We ran r2SCAN with spin–orbit coupling on orthorhombic TiPtSi (Pnma) (remark: The undoped crystal's own electrons and holes change the coefficient by 10 μV/K or more up to 10²¹ per cm³ at 300 K, up to 10²¹ at 600 K and up to 10²¹ at 900 K, and the second set's often at heavier doping and lower temperature too. Those values hang on the overlap, and on giving electrons and holes the same relaxation time. HSE06 gives these bands no gap) and found that its intrinsic carrier density at 300 K is 2e+20 per cm³, its intrinsic carrier density at 600 K is 4e+20 per cm³ and its intrinsic carrier density at 900 K is 7.3e+20 per cm³. When orthorhombic Ca3CrN4 (Pnma) is calculated with r2SCAN with spin–orbit coupling, the intrinsic carrier density at 900 K is 5.8e+15 per cm³. When trigonal LiPdAlF6 (P-31c) is calculated with r2SCAN, the phonon cutoff frequency is 699 cm⁻¹, the average phonon wavenumber is 329 cm⁻¹, the Debye temperature from the mean phonon frequency is 632 K, the width of the largest phonon bandgap is 32 cm⁻¹, the zero-point vibrational energy is 61.2 meV per atom and the constant-volume specific heat (Cv, 298 K) is 0.702 J g⁻¹ K⁻¹. When tetragonal Ti2NiRuSb2 (I-42d) is calculated with HSE06 with spin–orbit coupling, the intrinsic carrier density at 600 K is 8.6e+16 per cm³ and the intrinsic carrier density at 900 K is 2.2e+18 per cm³.